Computed values

crystal & symmetry & case & method & remark & result \\
\hline
GaAlSb2 & Cm & +3.6% uniaxial strain along [100] & GGA-PBEsol & - & longest Ga bond length in the first coordination shell 2.710 Å; average transverse strain -0.734 % \\
WMoO6 & P21 & +1.5% uniaxial strain along [010] & PET-OMAD-S (machine-learned potential) & - & average volume per atom 13.8 Å³ per atom \\
CrN$_5$Ta$_2$V$_2$ & P3m1, no. 156 & - & CHGNet 0.3.0 (machine-learned potential) & - & average volume per atom 9.6 Å³ per atom \\
AlNi$_3$ & Fm$\bar{3}$m, no. 225 & - & DFT-LDA & doubtful & density of states within about 0.2 eV of the Fermi energy 0.672 states/eV per atom \\